Computed values

Calculations on a surface Si atom (bonded to Cl and 2 Si, and to F of the adsorbate; 1.7 Å below the adsorbate-free surface's top heavy atom; one of 2 alike) beside reacted F2 (split into 2 × F (on Si)) on Cl–Si(100)(2×1) with one Si–Cl bond per dimer atom (at a coverage of 0.85/nm²) with r2SCAN ΔSCF on r2SCAN+rVV10 geometries (remark: other products may be lower) yield a core-level Si 2p3/2 binding energy (from the vacuum level of the adsorbate-free surface, calibrated to one measured line) of 106.90 eV, a core-level Si 2p3/2 binding-energy shift (relative to the substrate's own line) of 1.97 eV, an initial-state part of the Si 2p3/2 shift (relative to the substrate's own line) of 1.33 eV and a final-state (screening) part of the Si 2p3/2 shift (relative to the substrate's own line) of 0.64 eV.

Calculations on a surface Si atom (bonded to 4 Ni and Si, and to O of the adsorbate; level with the adsorbate-free surface's top heavy atom) beside intact adsorbed EtOH on NiSi(010) (clean surface, Pnma indexing, b = shortest axis) (at a coverage of 0.89/nm²) with r2SCAN ΔSCF on r2SCAN+rVV10 geometries (remark: its lab check passed, but had no case like this; the thin slab distorts; the surface is metastable, as it has a lower form) yield a core-level Si 2p3/2 binding energy (from the Fermi level, calibrated to one measured line) of 100.03 eV, a core-level Si 2p3/2 binding-energy shift (relative to the substrate's own line) of 0.46 eV, an initial-state part of the Si 2p3/2 shift (relative to the substrate's own line) of 0.35 eV and a final-state (screening) part of the Si 2p3/2 shift (relative to the substrate's own line) of 0.11 eV.

Calculations on a surface Si atom (bonded to O and 2 C, and to O of the adsorbate; 1.4 Å below the adsorbate-free surface's top heavy atom) beside reacted acetylacetone (enol) (turned into C6H11O2 (with CH3 from the slab, on Si)) on α-cristobalite SiO2(101) with 2.4 OSiMe3 and 2.4 OH per nm² (coverage 0.61 per nm²) with HSE06 ΔSCF on r2SCAN+rVV10 geometries (remark: its lab check passed, but had no case like this; one of several forms of this termination; other products may be lower) yield a core-level Si 2p3/2 binding energy (from the vacuum level of the adsorbate-free surface, calibrated to one measured line) of 106.38 eV and a core-level Si 2p3/2 binding-energy shift (relative to the substrate's own line) of -1.49 eV.

Calculations on a surface Si atom (bonded to 3 Co and 2 Si, and to Zn of the adsorbate; level with the adsorbate-free surface's top heavy atom; one of 3 alike) beside reacted ZnEt2 (split into C2H5Zn (on Co and Si) and C2H5 (on Si)) on CoSi2(111) (bare, Si-Co-Si termination) (at a coverage of 0.91/nm²) with r2SCAN ΔSCF on r2SCAN+rVV10 geometries (remark: its lab check passed, but had no case like this; other products may be lower) yield a core-level Si 2p3/2 binding energy (from the Fermi level, calibrated to one measured line) of 98.64 eV, a core-level Si 2p3/2 binding-energy shift (relative to the substrate's own line) of -0.75 eV, an initial-state part of the Si 2p3/2 shift (relative to the substrate's own line) of -0.48 eV and a final-state (screening) part of the Si 2p3/2 shift (relative to the substrate's own line) of -0.27 eV.

Calculations on a surface Si atom (bonded to 3 N, and to F of the adsorbate; 2.4 Å below the adsorbate-free surface's top heavy atom) beside reacted NF3 (split into N2 (with N from the slab, with no bond to the surface), 2 × F (on Si) and HF (with H from the slab, with no bond to the surface)) on amorphous Si3N4 bearing 4.3 NH2 groups and 4.3 NH groups per square nanometer (at a coverage of 0.86/nm²) with PBEsol ΔSCF on r2SCAN+rVV10 geometries (remark: its lab check passed, but had no case like this; one small patch, and a learned potential made the glass; the surface is metastable, as it has a lower form; other products may be lower) yield a core-level Si 2p3/2 binding energy (from the vacuum level of the adsorbate-free surface, calibrated to one measured line) of 105.60 eV and a core-level Si 2p3/2 binding-energy shift (relative to the substrate's own line) of 0.49 eV.

Calculations on a Si atom (bonded to H and 3 Cl, and to O and Ir of the surface) of intact adsorbed SiHCl3 on Ir(111) surface with a 1/4 ML (2×2) oxygen overlayer in fcc hollow sites (at a coverage of 0.98/nm²) with r2SCAN ΔSCF on r2SCAN+rVV10 geometries (remark: its lab check passed, but had no case like this; partly dissociated, with a bond stretched by over 18%; at best metastable, as a reacted form is lower) yield a core-level Si 2p3/2 binding energy (from the Fermi level, calibrated to one measured line) of 101.06 eV.